First-principles data

With PBEsol, we obtain for iron platinum nickel silicide (FePtNi2Si5) [Imm2] a net magnetization of 0.03 μB per atom.
Calculations on manganese boride (Mn2B3) [Cmcm] (AFM stacking of FM (001) layers) with r2SCAN yield a net magnetization of 0.00 μB per atom.
With WC, we obtain for intermetallic TiCo4Cu [F-43m] (remark: doubtful) a net magnetization of 0.63 μB per atom.
Calculations on intermetallic IrMn [P4/mmm] ([110]–[001] shear strain: +1.2%) with BLYP+SOC yield a net magnetization of 0.00 μB per atom.
Calculations on intermetallic RhCo2 [Fd-3m] with LDA yield a net magnetization of 1.47 μB per atom.
Calculations on cobalt germanide (Co5Ge) [Cmmm] with BEEF-vdW yield a net magnetization of 1.14 μB per atom.
Calculations on intermetallic RuCo2NiAl2 [P3m1] (under 7.5 GPa pressure) with r²SCAN+SOC yield a net magnetization of 0.40 μB per atom.
Calculations on intermetallic FeCo4Pt [P6/mmm] with r2SCAN yield a net magnetization of 1.80 μB per atom.